Simulation summary

crystal  space group  case  functional  DOS near E_F (about ±0.2 eV) [states/eV per atom]
dititanium nitride  P4₂/mnm  cell parameters taken from Zr₂N  revPBE+SOC  0.656
WP  Fm-3m  at 2.5 GPa  r2SCAN  1.038
Pd₃PtGe₂Si₂  Pm  P = 4 GPa  LAK  0.224
HfV₂ZrSi₄  Pmm2  P = 4 GPa  rev-vdW-DF2  0.483